compound  symmetry  system  functional  result
Hf$_{2}$CoAl$_{3}$  Cmmm  -  DFT-PBEsol  mean atomic volume 16.2 Å3/atom
ZrPd$_{5}$Ga  P4/mmm  -  DFT-r2SCAN  unit cell dimension a 4.019 Å; unit-cell edge length c 6.977 Å; mass per unit volume 10.21 g/cm^3; mean nearest-neighbour distance 2.602 Å
K$_{2}$GaH$_{5}$  P4/mmm  -  DFT (LDA)  mean atomic volume 14.0 Å3/atom
V$_{5}$Se$_{2}$S$_{2}$  C2/m  under biaxial strain of +3.6% in the (001) plane, other dimensions fixed  DFT-HSE06  calculated E$_{gap}$ 0.00 eV